- the reaction CH3OH* → CH3O* + H* on Ir(111) precovered with 2.9 CH2CHCH2 per nm², 1.03 nm² cell: rev-vdW-DF2 (remark: this method missed its lab check on clean surfaces' barriers; it binds differently on the clean surface) change in transition-state energy from the clean surface, with both energies relative to the gas 0.04 eV